First-principles data

## LaZrIr2Zn in I-4m2
DFT-r2SCAN results
closest Ir–Ir contact distance: 2.62 Å
shortest Ir–Zn distance: 2.67 Å
shortest Zr–Ir distance: 2.67 Å
shortest La–Ir distance: 3.21 Å